First-principles data

## Sc6NiGa2 (space group P-62m), neutral vacant Ga site (Va_Ga), supercell of 27 atoms
DFT (r2SCAN) results
average nearest-neighbor outward relaxation at the defect site: -0.042 Å
maximum host-atom displacement Δr_max: 0.278 Å

## Rb2LaBiS4 (space group P2/m), neutral S vacancy (next to 1 Bi and 2 La), 32-atom cell
hybrid DFT (HSE06) results
average nearest-neighbor outward relaxation at the defect site: -0.066 Å
maximum host-atom displacement Δr_max: 0.567 Å

## Rb2LiVBr6 (space group P-3m1), neutral vacant Br site (Va_Br), supercell of 30 atoms
DFT (r2SCAN) results
average nearest-neighbor outward relaxation at the defect site: 0.244 Å
maximum host-atom displacement Δr_max: 0.295 Å

## Rh2Pt3 (space group I4/mmm), neutral Pt-on-Rh antisite defect (Pt_Rh), supercell of 45 atoms
DFT (r2SCAN) results
average nearest-neighbor outward relaxation at the defect site: 0.018 Å
maximum host-atom displacement Δr_max: 0.019 Å

## TiHf2NbC4 (space group R3m), neutral C vacancy (next to 6 Hf), 32-atom cell
DFT (r2SCAN) results
average nearest-neighbor outward relaxation at the defect site: 0.071 Å
maximum host-atom displacement Δr_max: 0.080 Å

## Ca2Mg5Y (space group I4/mmm), neutral vacant Ca site (Va_Ca), supercell of 32 atoms
DFT (r2SCAN) results
average nearest-neighbor outward relaxation at the defect site: -0.152 Å
maximum host-atom displacement Δr_max: 0.454 Å

## InBiO4 (space group P2/c), neutral In-on-Bi antisite, 24-atom cell
hybrid DFT (HSE06) results
average nearest-neighbor outward relaxation at the defect site: 0.047 Å
maximum host-atom displacement Δr_max: 0.152 Å

## CuAlSeTe (space group I2_12_12_1), neutral vacant Cu site (Va_Cu), supercell of 32 atoms
DFT (r2SCAN) results
average nearest-neighbor outward relaxation at the defect site: -0.093 Å
maximum host-atom displacement Δr_max: 0.146 Å

## LaIrGe2Si (space group I4mm), neutral Ir-on-La antisite defect (Ir_La), supercell of 25 atoms
DFT (r2SCAN) results
average nearest-neighbor outward relaxation at the defect site: -0.020 Å
maximum host-atom displacement Δr_max: 0.155 Å

## Sn2Ge5Si (space group Pm), neutral vacant Sn site (Va_Sn) (next to 2 Ge and 2 Si), supercell of 32 atoms
DFT (r2SCAN) results
average nearest-neighbor outward relaxation at the defect site: -0.292 Å
maximum host-atom displacement Δr_max: 0.388 Å

## MgScPdNi (space group F-43m), neutral vacant Mg site (Va_Mg), supercell of 32 atoms
DFT (r2SCAN) results
average nearest-neighbor outward relaxation at the defect site: 0.014 Å
maximum host-atom displacement Δr_max: 0.056 Å

## Ta2CSi (space group P6_3/mmc), neutral vacant Ta site (Va_Ta), supercell of 32 atoms
DFT (r2SCAN) results
average nearest-neighbor outward relaxation at the defect site: 0.032 Å
maximum host-atom displacement Δr_max: 0.157 Å

## In7GaP3As5 (space group P1), neutral As-on-In antisite defect (As_In) (site 6 of 7), supercell of 32 atoms
DFT (r2SCAN) results
average nearest-neighbor outward relaxation at the defect site: -0.015 Å
maximum host-atom displacement Δr_max: 0.039 Å

## K2NbRuO6 (space group Fm-3m), neutral vacant K site (Va_K), supercell of 30 atoms
DFT (r2SCAN) results
average nearest-neighbor outward relaxation at the defect site: 0.004 Å
maximum host-atom displacement Δr_max: 0.070 Å

## CuIn4 (space group C2/m), neutral vacant Cu site (Va_Cu), supercell of 30 atoms
DFT (r2SCAN) results
average nearest-neighbor outward relaxation at the defect site: -0.089 Å
maximum host-atom displacement Δr_max: 0.117 Å

## Sc5SiS5 (space group C2/m), neutral S-on-Si antisite defect (S_Si), supercell of 44 atoms
DFT (r2SCAN) results
average nearest-neighbor outward relaxation at the defect site: 0.016 Å
maximum host-atom displacement Δr_max: 0.033 Å

## TaCuGe (space group Pnma), neutral vacant Ta site (Va_Ta), supercell of 24 atoms
DFT (r2SCAN) results
average nearest-neighbor outward relaxation at the defect site: -0.013 Å
maximum host-atom displacement Δr_max: 0.206 Å

## Sc6N5 (space group C2/m), neutral vacant N site (Va_N) (site 1 of 3), supercell of 33 atoms
DFT (r2SCAN) results
average nearest-neighbor outward relaxation at the defect site: 0.072 Å
maximum host-atom displacement Δr_max: 0.077 Å

## Pt3Ni5Ge5Si3 (space group Cm), neutral vacant Ge site (Va_Ge) (site 2 of 4), supercell of 32 atoms
DFT (r2SCAN) results
average nearest-neighbor outward relaxation at the defect site: 0.056 Å
maximum host-atom displacement Δr_max: 0.140 Å

## Sn2GeSi3N8 (space group R3m), neutral vacant Si site (Va_Si), supercell of 28 atoms
DFT (r2SCAN) results
average nearest-neighbor outward relaxation at the defect site: 0.187 Å
maximum host-atom displacement Δr_max: 0.295 Å

## Cd6ZnS2Se5 (space group R3m), neutral vacant Cd site (Va_Cd) (site 1 of 6), supercell of 42 atoms
DFT (r2SCAN) results
average nearest-neighbor outward relaxation at the defect site: -0.231 Å
maximum host-atom displacement Δr_max: 0.258 Å

## Hf2Ni9Sn (space group P4/mmm), neutral Ni vacancy (site 3 of 4), 48-atom cell
DFT (r2SCAN) results
average nearest-neighbor outward relaxation at the defect site: -0.004 Å
maximum host-atom displacement Δr_max: 0.077 Å

## Zr2Ti3CrN6 (space group Amm2), neutral vacant Ti site (Va_Ti) (site 3 of 3), supercell of 24 atoms
DFT-PBEsol results
average nearest-neighbor outward relaxation at the defect site: 0.098 Å
maximum host-atom displacement Δr_max: 0.188 Å

## Mg3YPd4 (space group P4/mmm), neutral vacant Y site (Va_Y), supercell of 32 atoms
DFT (r2SCAN) results
average nearest-neighbor outward relaxation at the defect site: -0.080 Å
maximum host-atom displacement Δr_max: 0.148 Å

## K2AcLaS4 (space group P2/m), neutral vacant Ac site (Va_Ac), supercell of 32 atoms
DFT (r2SCAN) results
average nearest-neighbor outward relaxation at the defect site: 0.102 Å
maximum host-atom displacement Δr_max: 0.123 Å

## Au2Sn3 (space group P63/mmc), neutral Sn vacancy (4-fold site), 40-atom cell
DFT (r2SCAN) results
average nearest-neighbor outward relaxation at the defect site: 0.056 Å
maximum host-atom displacement Δr_max: 0.219 Å

## Hf4TiSe10 (space group P-3m1), neutral vacant Se site (Va_Se) (site 5 of 5), supercell of 45 atoms
r2SCAN+D3(BJ) results
average nearest-neighbor outward relaxation at the defect site: 0.302 Å
maximum host-atom displacement Δr_max: 0.329 Å

## NbMnRu2 (space group P4/mmm), neutral Ru-on-Nb antisite defect (Ru_Nb), supercell of 32 atoms
DFT (r2SCAN) results
average nearest-neighbor outward relaxation at the defect site: 0.014 Å
maximum host-atom displacement Δr_max: 0.053 Å

## LiFeTi2O6 (space group R3), neutral vacant O site (Va_O) (site 2 of 2), supercell of 40 atoms
DFT (r2SCAN) results
remark: not the ground state
average nearest-neighbor outward relaxation at the defect site: 0.179 Å
maximum host-atom displacement Δr_max: 0.350 Å

## KAgCO3 (space group Pcca), neutral vacant C site (Va_C), supercell of 24 atoms
DFT (r2SCAN) results
average nearest-neighbor outward relaxation at the defect site: -0.141 Å
maximum host-atom displacement Δr_max: 0.484 Å

## HfZr3CN3 (space group P4mm), neutral C vacancy, 32-atom cell
DFT (r2SCAN) results
average nearest-neighbor outward relaxation at the defect site: 0.057 Å
maximum host-atom displacement Δr_max: 0.096 Å

## RhB (space group P6_3/mmc), neutral Rh-on-B antisite defect (Rh_B), supercell of 32 atoms
DFT (r2SCAN) results
average nearest-neighbor outward relaxation at the defect site: 0.184 Å
maximum host-atom displacement Δr_max: 0.244 Å